[LAK with a full core hole on r2SCAN geometries] a-In–Ga–Zn–O with cation ratio In:Ga:Zn = 3:1:1, mean spectrum of 8 random O atoms, defect-free, melt-quenched sample 1, broadened by 1 eV, energy scale aligned to the experimental peak of ZnO (remark: not checked against measurements; a learned potential made the glass): O K-edge absorption cross section at the 1st of 2 peaks = 0.90 Mb, absolute height of the 2nd of 2 peaks in the oxygen K-edge absorption spectrum = 0.34 Mb
[r2SCAN with a full core hole] amorphous In-Ga-Zn oxide (In:Ga:Zn = 10:1:1), O atom (neighbours Ga at 1.87 Å (which has 4 O), In at 2.11 Å (4 O), In at 2.15 Å (5 O); 2.5 Å from the defect) at an O vacancy (charge 0; the missing O was bonded to 3 In; nearest metals In at 1.8 Å, In at 2.3 Å, In at 2.3 Å, In at 3.1 Å and In at 3.6 Å), 1 eV broadening, energy scale calibrated to ZnO's measured peak (remark: not checked against measurements; a learned potential made the glass; it may ionize in a larger cell): O K-edge absorption cross section at the 1st of 3 peaks = 0.92 Mb, absolute height of the 2nd of 3 peaks in the oxygen K-edge absorption spectrum = 0.91 Mb, σ_abs at the 3rd of 3 O K-edge peaks = 0.35 Mb
[r2SCAN with a full core hole] a-In–Ga–Zn–O with cation ratio In:Ga:Zn = 2:2:1, O atom (neighbours Ga at 1.87 Å (which has 4 O), Ga at 1.88 Å (4 O), Zn at 2.10 Å (5 O)), defect-free, melt-quenched sample 2, broadened by 1 eV, energy scale aligned to the experimental peak of ZnO (remark: not checked against measurements; a learned potential made the glass): O K-edge absorption cross section at the 1st of 2 peaks = 1.22 Mb, absolute height of the 2nd of 2 peaks in the oxygen K-edge absorption spectrum = 0.95 Mb
[r2SCAN with half a core hole] amorphous In-Ga oxide (In:Ga = 3:1), O atom (neighbours In at 2.14 Å (which has 6 O), In at 2.19 Å (6 O), In at 2.19 Å (6 O), In at 2.35 Å (6 O)), defect-free, quenched sample 4, 1 eV broadening, energy scale calibrated to ZnO's measured peak (remark: not checked against measurements; a learned potential made the glass): O K-edge absorption cross section at the 1st of 3 peaks = 1.04 Mb, absolute height of the 2nd of 3 peaks in the oxygen K-edge absorption spectrum = 0.83 Mb, σ_abs at the 3rd of 3 O K-edge peaks = 1.06 Mb
[r2SCAN with a full core hole] low-density a-InGaZnO4 (ρ = 4.75 g/cm³), O atom (neighbours Zn at 1.90 Å (which has 5 O), In at 2.01 Å (4 O), In at 2.03 Å (5 O)), defect-free, melt-quenched sample 2, broadened by 1 eV, energy scale aligned to the experimental peak of ZnO (remark: not checked against measurements; a learned potential made the glass): O K-edge absorption cross section at the 1st of 3 peaks = 1.01 Mb, absolute height of the 2nd of 3 peaks in the oxygen K-edge absorption spectrum = 0.72 Mb, σ_abs at the 3rd of 3 O K-edge peaks = 0.73 Mb
[LAK with a full core hole on r2SCAN geometries] amorphous In-Ga-Zn oxide (In:Ga:Zn = 1:3:6), O atom (neighbours Ga at 1.87 Å (which has 4 O), Zn at 2.07 Å (4 O), Zn at 2.07 Å (4 O), In at 2.24 Å (5 O)), defect-free, quenched sample 3, 1 eV broadening, energy scale calibrated to ZnO's measured peak (remark: not checked against measurements; a learned potential made the glass): O K-edge absorption cross section at the 1st of 3 peaks = 1.39 Mb, absolute height of the 2nd of 3 peaks in the oxygen K-edge absorption spectrum = 0.66 Mb, σ_abs at the 3rd of 3 O K-edge peaks = 0.55 Mb
[r2SCAN with half a core hole] amorphous In-Ga-Zn oxide (In:Ga:Zn = 1:2:1), O atom (neighbours Ga at 1.77 Å (which has 4 O), Zn at 2.01 Å (5 O), In at 2.06 Å (6 O)), defect-free, quenched sample 4, 1 eV broadening, energy scale calibrated to ZnO's measured peak (remark: not checked against measurements; a learned potential made the glass): O K-edge absorption cross section at the 1st of 4 peaks = 0.98 Mb, absolute height of the 2nd of 4 peaks in the oxygen K-edge absorption spectrum = 0.94 Mb, σ_abs at the 3rd of 4 O K-edge peaks = 0.67 Mb, oxygen K-edge X-ray absorption cross section at peak 4 of 4 = 0.47 Mb
[LAK with a full core hole on r2SCAN geometries] amorphous In-Ga-Zn oxide (In:Ga:Zn = 2:1:2), O atom (neighbours Zn at 1.91 Å (which has 4 O), In at 2.14 Å (5 O), In at 2.21 Å (6 O), Zn at 2.24 Å (5 O)), defect-free, quenched sample 2, 1 eV broadening, energy scale calibrated to ZnO's measured peak (remark: not checked against measurements; a learned potential made the glass): O K-edge absorption cross section at the 1st of 3 peaks = 1.01 Mb, absolute height of the 2nd of 3 peaks in the oxygen K-edge absorption spectrum = 0.70 Mb, σ_abs at the 3rd of 3 O K-edge peaks = 0.63 Mb
[LAK with a full core hole on r2SCAN geometries] amorphous In-Ga-Zn oxide (In:Ga:Zn = 1:1:2), O atom (neighbours Ga at 1.84 Å (which has 5 O), Zn at 1.91 Å (4 O), Zn at 1.97 Å (4 O)), defect-free, quenched sample 3, 1 eV broadening, energy scale calibrated to ZnO's measured peak (remark: not checked against measurements; a learned potential made the glass): O K-edge absorption cross section at the 1st of 3 peaks = 1.14 Mb, absolute height of the 2nd of 3 peaks in the oxygen K-edge absorption spectrum = 0.73 Mb, σ_abs at the 3rd of 3 O K-edge peaks = 0.41 Mb
[LAK with a full core hole on r2SCAN geometries] a-In–Ga–Zn–O with cation ratio In:Ga:Zn = 1:1:4, O atom (neighbours Zn at 1.91 Å (which has 3 O), Zn at 1.96 Å (4 O), Zn at 1.98 Å (4 O), Zn at 2.02 Å (4 O); 2.9 Å from the defect) at an O vacancy (charge +2; the missing O was bonded to 1 In, 1 Ga and 1 Zn; nearest metals In at 2.2 Å, Zn at 2.3 Å, Ga at 2.8 Å, Zn at 3.1 Å and Zn at 3.4 Å), 1 eV line broadening, absolute energy scale set by the measured peak of ZnO (remark: not checked against measurements; a learned potential made the glass): O K-edge absorption cross section at the 1st of 3 peaks = 1.04 Mb, absolute height of the 2nd of 3 peaks in the oxygen K-edge absorption spectrum = 0.48 Mb, σ_abs at the 3rd of 3 O K-edge peaks = 0.37 Mb
[r2SCAN with half a core hole] amorphous In-Ga oxide (In:Ga = 1:1), O atom (neighbours Ga at 1.91 Å (which has 5 O), In at 2.09 Å (4 O), In at 2.13 Å (5 O); 3.06 Å from the defect) at an O vacancy (charge 0; the missing O was bonded to 2 In and 1 Ga; nearest metals In at 1.8 Å, In at 2.3 Å, Ga at 3.0 Å, Ga at 3.1 Å and Ga at 3.3 Å), 1 eV broadening, energy scale calibrated to ZnO's measured peak (remark: not checked against measurements; a learned potential made the glass): O K-edge absorption cross section at the 1st of 3 peaks = 0.94 Mb, absolute height of the 2nd of 3 peaks in the oxygen K-edge absorption spectrum = 0.86 Mb, σ_abs at the 3rd of 3 O K-edge peaks = 0.80 Mb
[r2SCAN with half a core hole] amorphous In-Ga-Zn oxide (In:Ga:Zn = 1:3:2), O atom (neighbours Ga at 1.96 Å (which has 5 O), Zn at 1.97 Å (4 O), Zn at 1.98 Å (5 O), Zn at 2.06 Å (4 O); 3.55 Å from the defect) at an O vacancy (charge 0; the missing O was bonded to 1 In, 1 Ga and 2 Zn; nearest metals Ga at 1.4 Å, Zn at 1.4 Å, In at 2.5 Å, Zn at 2.7 Å and Zn at 3.4 Å), 1 eV broadening, energy scale calibrated to ZnO's measured peak (remark: not checked against measurements; a learned potential made the glass): O K-edge absorption cross section at the 1st of 2 peaks = 1.06 Mb, absolute height of the 2nd of 2 peaks in the oxygen K-edge absorption spectrum = 1.03 Mb
[LAK with a full core hole on r2SCAN geometries] a-In–Ga–Zn–O with cation ratio In:Ga:Zn = 3:1:2, O atom (neighbours Ga at 1.82 Å (which has 4 O), Ga at 1.84 Å (4 O), In at 2.27 Å (6 O)), defect-free, melt-quenched sample 4, broadened by 1 eV, energy scale aligned to the experimental peak of ZnO (remark: not checked against measurements; a learned potential made the glass): O K-edge absorption cross section at the 1st of 2 peaks = 1.34 Mb, absolute height of the 2nd of 2 peaks in the oxygen K-edge absorption spectrum = 0.48 Mb
[r2SCAN with a full core hole] amorphous In-Ga-Zn oxide (In:Ga:Zn = 2:1:1), O atom (neighbours In at 2.13 Å (which has 5 O), In at 2.16 Å (5 O), Ga at 2.20 Å (5 O), In at 2.33 Å (5 O); 2.44 Å from the defect) at an O vacancy (charge +2; the missing O was bonded to 4 In; nearest metals In at 2.1 Å, In at 2.5 Å, In at 2.6 Å, In at 2.7 Å and Zn at 3.6 Å), 1 eV broadening, energy scale calibrated to ZnO's measured peak (remark: not checked against measurements; a learned potential made the glass): O K-edge absorption cross section at the 1st of 3 peaks = 1.02 Mb, absolute height of the 2nd of 3 peaks in the oxygen K-edge absorption spectrum = 0.52 Mb, σ_abs at the 3rd of 3 O K-edge peaks = 0.70 Mb
[r2SCAN with a full core hole] amorphous In-Ga-Zn oxide (In:Ga:Zn = 4:1:1), O atom (neighbours Zn at 1.99 Å (which has 4 O), Ga at 2.10 Å (6 O), In at 2.16 Å (6 O), In at 2.23 Å (5 O)), defect-free, quenched sample 4, 1 eV broadening, energy scale calibrated to ZnO's measured peak (remark: not checked against measurements; a learned potential made the glass): O K-edge absorption cross section at the 1st of 2 peaks = 1.03 Mb, absolute height of the 2nd of 2 peaks in the oxygen K-edge absorption spectrum = 0.73 Mb
[r2SCAN with a full core hole] amorphous In-Zn oxide (In:Zn = 1:1), O atom (neighbours Zn at 1.93 Å (which has 4 O), In at 2.08 Å (5 O), Zn at 2.12 Å (4 O), In at 2.24 Å (6 O); 2.93 Å from the defect) at an O vacancy (charge +2; the missing O was bonded to 1 In and 3 Zn; nearest metals Zn at 2.3 Å, Zn at 2.3 Å, Zn at 2.5 Å, In at 2.5 Å and Zn at 3.0 Å), 1 eV broadening, energy scale calibrated to ZnO's measured peak (remark: not checked against measurements; a learned potential made the glass): O K-edge absorption cross section at the 1st of 3 peaks = 0.87 Mb, absolute height of the 2nd of 3 peaks in the oxygen K-edge absorption spectrum = 0.66 Mb, σ_abs at the 3rd of 3 O K-edge peaks = 0.54 Mb
[r2SCAN with a full core hole] amorphous In2O3, O atom (neighbours In at 2.06 Å (which has 5 O), In at 2.17 Å (5 O), In at 2.23 Å (5 O), In at 2.45 Å (6 O)), defect-free, melt-quenched sample 2, broadened by 1 eV, energy scale aligned to the experimental peak of ZnO (remark: not checked against measurements; a learned potential made the glass): O K-edge absorption cross section at the 1st of 2 peaks = 1.02 Mb, absolute height of the 2nd of 2 peaks in the oxygen K-edge absorption spectrum = 1.10 Mb
[LAK with a full core hole on r2SCAN geometries] a-In–Ga–Zn–O with cation ratio In:Ga:Zn = 5:1:3, O atom (neighbours Zn at 2.02 Å (which has 4 O), Zn at 2.04 Å (4 O), In at 2.18 Å (5 O), In at 2.21 Å (6 O)), defect-free, melt-quenched sample 3, broadened by 1 eV, energy scale aligned to the experimental peak of ZnO (remark: not checked against measurements; a learned potential made the glass): O K-edge absorption cross section at the 1st of 5 peaks = 0.91 Mb, absolute height of the 2nd of 5 peaks in the oxygen K-edge absorption spectrum = 0.79 Mb, σ_abs at the 3rd of 5 O K-edge peaks = 0.63 Mb, oxygen K-edge X-ray absorption cross section at peak 4 of 5 = 0.47 Mb, oxygen K-edge X-ray absorption cross section at peak 5 of 5 = 0.39 Mb
[r2SCAN with half a core hole] a-InZnO (In:Zn = 1:3), O atom (neighbours In at 2.08 Å (which has 5 O), Zn at 2.12 Å (5 O), Zn at 2.15 Å (4 O), In at 2.21 Å (5 O); 2.87 Å from the defect) at an O vacancy (charge +2; the missing O was bonded to 2 In and 2 Zn; nearest metals In at 1.6 Å, Zn at 2.8 Å, In at 2.8 Å, Zn at 3.2 Å and Zn at 3.2 Å), 1 eV line broadening, absolute energy scale set by the measured peak of ZnO (remark: not checked against measurements; a learned potential made the glass; includes a lasting rearrangement of the glass): O K-edge absorption cross section at the 1st of 4 peaks = 0.81 Mb, absolute height of the 2nd of 4 peaks in the oxygen K-edge absorption spectrum = 0.96 Mb, σ_abs at the 3rd of 4 O K-edge peaks = 0.93 Mb, oxygen K-edge X-ray absorption cross section at peak 4 of 4 = 0.45 Mb
[r2SCAN with half a core hole] a-In–Ga–Zn–O with cation ratio In:Ga:Zn = 4:2:3, O atom (of a hydroxyl; neighbours Zn at 2.02 Å (which has 4 O), In at 2.21 Å (6 O), Zn at 2.26 Å (5 O); H at 0.970 Å; 0.97 Å from the defect) at interstitial H (charge +1; as a hydroxyl; nearest metals Zn at 2.5 Å, Zn at 2.7 Å, Zn at 2.8 Å, In at 2.9 Å and Ga at 3.6 Å), 1 eV line broadening, absolute energy scale set by the measured peak of ZnO (remark: not checked against measurements; a learned potential made the glass): O K-edge absorption cross section at the 1st of 4 peaks = 1.09 Mb, absolute height of the 2nd of 4 peaks in the oxygen K-edge absorption spectrum = 1.11 Mb, σ_abs at the 3rd of 4 O K-edge peaks = 0.56 Mb, oxygen K-edge X-ray absorption cross section at peak 4 of 4 = 0.57 Mb